Compound & Functional & Remark & ΔE$_{diss}$(0 K) [eV] \\
\hline
gas-phase dissociation HfCpH2⁻ → HfCpH⁻ + H & ωB97M-V//ωB97X-D3(BJ) & not checked against measurements; a ground state's spin is unsure & 3.18 \\
gas-phase dissociation Si(vinyl)F2⁺ → SiF2 + C2H3⁺ & ωB97M-V//ωB97X-D3(BJ) & not checked against measurements & 3.06 \\
gas-phase dissociation Se(vinyl)⁻ → Se + C2H3⁻ & ωB97M-V//ωB97X-D3(BJ) & not checked against measurements & 4.50 \\
loss of Br⁺ from gas-phase BClBr⁺ leaving neutral BCl & ωB97M-V//ωB97X-D3(BJ) & not checked against measurements & 7.13 \\
gas-phase dissociation SiMe3(OMe)⁺ → SiMe3⁺ + OCH3 & ωB97M-V//ωB97X-D3(BJ) & not checked against measurements & 1.92 \\
gas-phase dissociation SiMe3(O2CH)⁻ → SiMe3 + O2CH⁻ & ωB97M-V//ωB97X-D3(BJ) & not checked against measurements; the ion is at best metastable & 1.10 \\
the gas-phase dissociation AlMe2(NCO)⁺ → AlMe(NCO) + CH3⁺ & ωB97M-V//ωB97X-D3(BJ) & not checked against measurements & 3.96 \\
gas-phase dissociation AlMe3(NH3)⁺ → AlMe2(NH3)⁺ + CH3 & ωB97M-V//ωB97X-D3(BJ) & not checked against measurements & 0.53 \\